DFT results

* Pt₄GeSi₃ [R3m]: vdW-DF-C09 volume 15.3 Å³/atom
* Bi₂Zn [I4/mmm]: r2SCAN+rVV10 volume 26.8 Å³/atom
* RuPdSn₈ [I-4c2]: rev-vdW-DF2 volume 23.7 Å³/atom
* AlB2N3 [Amm2], at 3 GPa: LDA volume 9.0 Å³/atom